Crystal	Space group	Theory	Remark	Distance from molybdenum to the closest atom in its first coordination shell [Å]	Distance from molybdenum to the furthest atom in its first coordination sphere [Å]
SnMoO5	P21/m	rev-vdW-DF2	-	1.690	2.025
Na2VMoO4	C2/m	PBEsol	doubtful	2.086	2.106